Calculated properties

[DFT-r2SCAN] ThPd2Si2 [I4/mmm]: u_rms,∥c(Th, 298 K) = 0.071 Å, r.m.s. amplitude of thermal vibration of Th transverse to the c-axis at T = 298 K = 0.069 Å, u_rms,∥c(Pd, 298 K) = 0.086 Å, r.m.s. amplitude of thermal vibration of Pd transverse to the c-axis at T = 298 K = 0.086 Å, u_rms,∥c(Si, 298 K) = 0.075 Å, r.m.s. amplitude of thermal vibration of Si transverse to the c-axis at T = 298 K = 0.078 Å
[r²SCAN+U] tetragonal Al1 Cr1 Ge1 O6 [P42nm], at 300 K: frequency at which the normalised accumulated lattice thermal conductivity for 100 nm crystallites reaches 50% = 135 cm^-1, frequency at which the normalised accumulated lattice thermal conductivity for 100 nm crystallites reaches 90% = 340 cm^-1
[r²SCAN + SOC] monoclinic Li-Ba-Sn compound Li4Ba3Sn8 [C2/m] (remark: The undoped crystal's own electrons and holes change the coefficient by 10 μV/K or more up to 10²⁰ per cm³ at 300 K, up to 10²¹ at 600 K and up to 10²¹ at 900 K, and the second set's often at heavier doping and lower temperature too. Those values, of which some even have their sign reversed, hang on the overlap, and on giving electrons and holes the same relaxation time. r2SCAN can close a real gap. HSE06 gives these bands no gap): intrinsic conductivity normalised by the scattering time τ along the axis of highest σ at 300 K = 90 ×10¹⁸ per Ω m s, intrinsic conductivity normalised by the scattering time τ along the axis of highest σ at 600 K = 94 ×10¹⁸ per Ω m s, intrinsic conductivity normalised by the scattering time τ along the axis of highest σ at 900 K = 100 ×10¹⁸ per Ω m s, σ_2/τ (undoped, 300 K) = 38 ×10¹⁸ per Ω m s, σ_2/τ (undoped, 600 K) = 37 ×10¹⁸ per Ω m s, σ_2/τ (undoped, 900 K) = 39 ×10¹⁸ per Ω m s
[DFT-r2SCAN] tetragonal Zr-Cu compound Zr3Cu [P4/mmm], at 300 K (remark: metallic, and in good metals electrons carry most of the heat; the lattice part leaves out scattering by electrons, so may be too high): κ_el at 300 K from the Wiedemann–Franz relation = 16 W m⁻¹ K⁻¹, lattice thermal conductivity (κ_l) along [100] = 3.7 W m⁻¹ K⁻¹, lattice thermal conductivity along the b axis = 3.7 W m⁻¹ K⁻¹, κ_lat (c axis) = 2.7 W m⁻¹ K⁻¹
[DFT-r2SCAN] L21 TmCu2In: maximum phonon energy = 21 meV
[DFT-r2SCAN] orthorhombic strontium silver titanium sulfide SrAg2TiS4 [I222]: high-frequency edge of the phonon DOS = 440 cm^-1, highest longitudinal-optic mode frequency at the Brillouin zone centre = 440 cm^-1, mean vibrational frequency = 170 cm^-1, Debye temperature from the mean lattice vibrational frequency = 326 K, maximum phonon gap = 78 cm^-1, zero-point energy = 31.6 meV/atom
[r²SCAN+rVV10] rhombohedral thallium gadolinium telluride TlGdTe2 [R-3m], at 300 K: lattice component of thermal conductivity (κ_l) = 1.3 W m⁻¹ K⁻¹, monoisotopic lattice thermal conductivity = 1.3 W m⁻¹ K⁻¹, lattice thermal conductivity κ_L for 100 nm grains = 0.99 W m⁻¹ K⁻¹, lattice thermal diffusivity = 1.1 mm²/s, volumetric heat capacity at constant volume = 1.18 MJ/(m³ K), anharmonic linewidth/frequency (heat-capacity-weighted, %) = 3.2; vs experiment: thermal conductivity = 0.3 W/(m K) (α-NaFeO2 type, lattice part)
[r²SCAN + SOC] TiGeTe6 [C2/m], electrons (remark: The undoped crystal's own electrons and holes change the coefficient by 10 μV/K or more up to 10¹⁹ per cm³ at 600 K and up to 10²⁰ at 900 K, and the second set's often at heavier doping and lower temperature too. Those values hang on the gap, and on giving electrons and holes the same relaxation time. r2SCAN usually makes a gap too narrow. HSE06 gives these bands a gap of 0.48 eV): Seebeck coefficient S at T = 900 K and doping concentration 1e+18 cm⁻³ = -17 uV/K, Seebeck coefficient S at T = 900 K and doping concentration 1e+19 cm⁻³ = -66 uV/K, Seebeck coefficient S at T = 900 K and doping concentration 1e+20 cm⁻³ = -217 uV/K, Seebeck coefficient S at T = 900 K and doping concentration 1e+21 cm⁻³ = -80 uV/K
[DFT-r2SCAN] monoclinic Cl1 Nb1 O8 Pb2 Se2 [P21] (remark: signs depend on the cell's orientation): piezoelectric polarisation per unit strain, e34 = 0.04 C/m², piezoelectric polarisation per unit strain, e36 = 0.07 C/m²
[DFT-r2SCAN] orthorhombic MgGeN2 (remark: signs depend on the cell's orientation): piezoelectric polarisation per unit strain, e15 = -0.42 C/m², piezoelectric polarisation per unit strain, e24 = -0.31 C/m², piezoelectric polarisation per unit strain, e31 = -0.50 C/m², piezoelectric polarisation per unit strain, e32 = -0.66 C/m², piezoelectric polarisation per unit strain, e33 = 1.25 C/m²
[DFT-r2SCAN] La3S4 [I-43d]: superconducting Tc (mu* = 0.10) = 18 K, superconducting Tc (mu* = 0.16) = 14 K
[DFT-r2SCAN] orthorhombic calcium lanthanum aluminum oxide CaLaAl3O7 [Cmm2]: Froehlich coupling parameter of the electron polaron = 2.67, E_b (electron polaron) = 163 meV, polaron-renormalized electron effective mass = 0.91 m_0, Fröhlich α (holes) = 7.18, mean longitudinal optical phonon energy = 59 meV
[r²SCAN + SOC] hexagonal Dy-Cu-Sn compound DyCuSn [P63mc] (remark: The undoped crystal's own electrons and holes change the coefficient by 10 μV/K or more up to 10²⁰ per cm³ at 300 K, up to 10²⁰ at 600 K and up to 10²¹ at 900 K, and the second set's often at heavier doping and lower temperature too. Those values, of which some even have their sign reversed, hang on the overlap, and on giving electrons and holes the same relaxation time. r2SCAN can close a real gap. In the DFT code and without spin-orbit coupling, HSE06 gives these bands no gap): σ_a/τ (undoped, 300 K) = 100 ×10¹⁸ per Ω m s, σ_a/τ (undoped, 600 K) = 100 ×10¹⁸ per Ω m s, σ_a/τ (undoped, 900 K) = 100 ×10¹⁸ per Ω m s, undoped conductivity σ along lattice vector c divided by scattering time τ at 300 K = 36 ×10¹⁸ per Ω m s, undoped conductivity σ along lattice vector c divided by scattering time τ at 600 K = 37 ×10¹⁸ per Ω m s, undoped conductivity σ along lattice vector c divided by scattering time τ at 900 K = 39 ×10¹⁸ per Ω m s
[HSE06 + SOC] FeAs2 [Pnnm], electrons: Seebeck coefficient S at T = 600 K and doping concentration 1e+18 cm⁻³ = -678 uV/K, Seebeck coefficient S at T = 600 K and doping concentration 1e+19 cm⁻³ = -480 uV/K, Seebeck coefficient S at T = 600 K and doping concentration 1e+20 cm⁻³ = -285 uV/K, Seebeck coefficient S at T = 600 K and doping concentration 1e+21 cm⁻³ = -120 uV/K
[r²SCAN + SOC] orthorhombic silver indium zirconium sulfide AgInZrS4 [Imma] (remark: The undoped crystal's own electrons and holes change the coefficient by 10 μV/K or more up to 10¹⁸ per cm³ at 900 K, and the second set's often at heavier doping and lower temperature too. Those values hang on the gap, and on giving electrons and holes the same relaxation time. r2SCAN usually makes a gap too narrow. HSE06 gives these bands a gap of 1.45 eV): intrinsic thermopower at 600 K = -251 uV/K, intrinsic thermopower at 900 K = -167 uV/K
[HSE06 + SOC] Ga2P3O9F3 [P63/m], holes (remark: The holes are so heavy that they may hop rather than move in bands, which the calculation assumes): Seebeck coefficient S at T = 300 K and doping concentration 1e+18 cm⁻³ = 788 uV/K, Seebeck coefficient S at T = 300 K and doping concentration 1e+19 cm⁻³ = 589 uV/K, Seebeck coefficient S at T = 300 K and doping concentration 1e+20 cm⁻³ = 391 uV/K, Seebeck coefficient S at T = 300 K and doping concentration 1e+21 cm⁻³ = 193 uV/K
[DFT-r2SCAN] tetragonal La-Pt-Zn compound LaPt2Zn2 [I4/mmm]: phonon energy at which the cumulative resistivity at 77 K reaches 50% of its total = 6.0 meV
[r²SCAN+rVV10 and HSE06] triclinic P2 S6 V1 [P1]: high-frequency relative permittivity = 7.84, ionic permittivity = 8.11, refractive index = 2.80, birefringence = 0.713, reflectance R (hν < E_g) = 0.224, α_el = 31.7 Å³ per formula unit
[r²SCAN+U and HSE06] monoclinic Ca1 O6 Si2 V1 [C2/c]: static relative permittivity = 7.9
[r²SCAN + SOC] Ba3Si4 [P42/mnm], holes (remark: The undoped crystal's own electrons and holes change the coefficient by 10 μV/K or more up to 10¹⁹ per cm³ at 300 K, up to 10²⁰ at 600 K and up to 10²¹ at 900 K, and the second set's often at heavier doping and lower temperature too. Those values, of which some even have their sign reversed, hang on the gap, and on giving electrons and holes the same relaxation time. r2SCAN usually makes a gap too narrow. HSE06 gives these bands a gap of 0.33 eV): Seebeck coefficient S at T = 300 K and doping concentration 1e+18 cm⁻³ = -45 uV/K, Seebeck coefficient S at T = 300 K and doping concentration 1e+19 cm⁻³ = 143 uV/K, Seebeck coefficient S at T = 300 K and doping concentration 1e+20 cm⁻³ = 220 uV/K, Seebeck coefficient S at T = 300 K and doping concentration 1e+21 cm⁻³ = 73 uV/K
[DFT-r2SCAN] orthorhombic Ca1 O1 S1 Zn1 [Pnma], at 300 K: lattice thermal conductivity along the a axis within a single 100 nm grain = 3.9 W m⁻¹ K⁻¹, single-grain lattice thermal conductivity κ_l (b axis, 100 nm grain) = 5.5 W m⁻¹ K⁻¹, κ_L along c in a single 100 nm grain = 2.9 W m⁻¹ K⁻¹
[r²SCAN+U+rVV10] orthorhombic NH4MnPO4·H2O [Pmn21] (remark: has imaginary modes; without LO-TO splitting): highest phonon wavenumber at q = 0 (without LO–TO splitting) = 3565 cm^-1
[r²SCAN+rVV10] monoclinic manganese tin selenide MnSnSe4 [P2/m], at 600 K (remark: metallic, and in good metals electrons carry most of the heat; the lattice part leaves out scattering by electrons, so may be too high): lattice thermal conductivity (κ_l) along [100] = 5.6 W m⁻¹ K⁻¹, lattice thermal conductivity along the b axis = 6.2 W m⁻¹ K⁻¹, κ_lat (c axis) = 1.2 W m⁻¹ K⁻¹
[r²SCAN+rVV10] MoO3-II [P21/m]: wavenumber shift per unit pressure of the highest-lying mode = -0.5 cm-1/GPa, −d ln ω_max/d ln V = -0.02, min. Grüneisen γ (modes ≥ 50 cm-1) = -0.65, K = 41 GPa
[r²SCAN and r²SCAN+rVV10] MgZnSe2 [Pmn21] (remark: signs depend on the cell's orientation): linear EO (Pockels) coefficient r13 = 1.66 pm/V, linear EO (Pockels) coefficient r51 = 1.47 pm/V, linear EO (Pockels) coefficient r23 = -1.29 pm/V, linear EO (Pockels) coefficient r42 = -1.26 pm/V, linear EO (Pockels) coefficient r33 = 0.05 pm/V
[HSE06 + SOC] Na2LiAlH6 [Fm-3m], holes: Seebeck coefficient S at T = 900 K and doping concentration 1e+18 cm⁻³ = 702 uV/K, Seebeck coefficient S at T = 900 K and doping concentration 1e+19 cm⁻³ = 504 uV/K, Seebeck coefficient S at T = 900 K and doping concentration 1e+20 cm⁻³ = 309 uV/K, Seebeck coefficient S at T = 900 K and doping concentration 1e+21 cm⁻³ = 135 uV/K
[r²SCAN+rVV10] BaSnF4 [P4/nmm]: Δa/a (%) per 1% ΔV/V = 0.13, percent change in lattice parameter c per 1% change in volume = 0.74
[r²SCAN+rVV10] monoclinic Al3 As1 Te3 [Cm], at 300 K: lattice thermal conductivity (κ_l) along [100] = 5.5 W m⁻¹ K⁻¹, lattice thermal conductivity along the b axis = 12 W m⁻¹ K⁻¹, κ_lat (c axis) = 5.9 W m⁻¹ K⁻¹
[DFT-r2SCAN] BaCdAsF [P4/nmm]: u_rms,∥c(F, 298 K) = 0.118 Å, r.m.s. amplitude of thermal vibration of F transverse to the c-axis at T = 298 K = 0.113 Å
[r²SCAN+U and HSE06] inverse spinel NiMn2O4 [Imma]: wavenumber of the most intense infrared band = 411 cm^-1, integrated IR intensity (strongest peak) = 1650 km/mol, summed IR intensity ΣI_IR = 4488 km/mol, highest longitudinal-optic (LO) polar mode frequency = 680 cm^-1
[r²SCAN+rVV10] trigonal B2 C8 N8 Zn1 [P-3m1]: u_rms,∥c(N, 298 K) = 0.170 Å, r.m.s. amplitude of thermal vibration of N transverse to the c-axis at T = 298 K = 0.187 Å
[r²SCAN+rVV10] CuZn2GaTe4 [I-42m], at 300 K: third- to second-order force ratio F_3/F_2 in percent at classical thermal displacements = 21, four-phonon percentage of the total scattering rate of heat-carrying phonons = 16, tunnelling contribution as a percentage of thermal conductivity = 1